C3 Hf1 Ta2 in P-3m1, trigonal was studied in DFT (PBE), where its second-order elastic constant C$_{33}$ equals 541.6 GPa and its second-order elastic constant C$_{44}$ equals 241.4 GPa.